Computed values

Au_i in amorphous Si$_{3}$N$_{4}$ (mean over cells' lowest sites) was studied in HSE06 on r2SCAN geometries (remark: not checked against measurements; a learned potential made the glass; the guest binds to a flaw of the glass in some cells; charge or spin leaves the guest in some cells), where its (2+/+) level relative to the valence band maximum equals 0.22 eV.
Mo on Sc's site in cubic Sc2O3 in Ia-3 (on the 8a site with 6 O neighbours at a mean 2.12 Å) was studied in DD-RSH-CAM (remark: less sure for a partly filled d or f shell; a charge may not be stable; the host's gap may be too wide), where its (-/2-) level relative to the valence band maximum equals 7.00 eV, its (-/2-) level's depth below the conduction band minimum equals 0.27 eV, its (2-/3-) level relative to the valence band maximum equals 7.03 eV and its (2-/3-) level's depth below the conduction band minimum equals 0.25 eV.
A Pd interstitial (Pd$_{\mathrm{i}}$) in ordered Hf$_{0.5}$Zr$_{0.5}$O$_{2}$ in Cmmm was studied in G0W0@r2SCAN + r2SCAN relaxation energies (remark: a lower state may be missing; less sure for a partly filled d or f shell; a charge may not be stable; the host's gap may be too narrow; not converged with the cell's size; not checked against measurements), where its (2+/+) level relative to the valence band maximum equals 2.60 eV and its (+/0) level relative to the valence band maximum equals 2.98 eV.
Within DD-RSH-CAM, interstitial O in rock-salt PbSe in Fm-3m (remark: a lower state may be missing; spin-orbit coupling matters here, and is left out; this method missed its lab check) is found to have a (0/2-) level relative to the valence band maximum of 0.14 eV and a (0/2-) level's depth below the conduction band minimum of 0.39 eV.
Within G0W0@r2SCAN + r2SCAN relaxation energies, Br replacing O (Br$_{\mathrm{O}}$) in α-quartz germania (remark: an unsure finite-size correction; the carriers may be the host's own; a charge may not be stable; the host's gap may be too narrow; not converged with the cell's size; not checked against measurements) is found to have a (3+/+) level relative to the valence band maximum of 1.09 eV.
F replacing O (F$_{\mathrm{O}}$) in theta-aluminum oxide (on the O site with 3 Al neighbours at a mean 1.79 Å, net spin 0 μB at charge +1 and 1 μB at charge 0, in a metastable form at charge +1) was studied in r²SCAN (remark: one charge is never the lowest (negative U); this method missed its lab check), where its (+/0) level relative to the valence band maximum equals 5.06 eV and its donor ionization energy (+/0) equals 0.51 eV.
Within DD-r2SCAN, the Hf-vacancy pair (Hf$_{\mathrm{Ga}}$–v$_{\mathrm{Ga}}$) in beta-gallium(III) oxide (in its lowest form at each charge) (remark: its two charges lie on unlike sites or axes; not checked against measurements) is found to have a (0/2-) level relative to the valence band maximum of 2.74 eV, a pressure derivative of the (0/-2) level position above the valence-band maximum of 14 meV/GPa and a pressure coefficient of the (0/-2) transition level relative to the conduction band, as depth below the CBM of 31 meV/GPa.
W_i in amorphous Si$_{4}$O$_{5}$N$_{2}$ (mean over cells' lowest sites) was studied in PBEsol on r2SCAN geometries (remark: not checked against measurements; a learned potential made the glass), where its (3+/2+) level relative to the valence band maximum equals 0.06 eV, its (2+/+) level relative to the valence band maximum equals 0.74 eV and its (+/0) level relative to the valence band maximum equals 1.62 eV.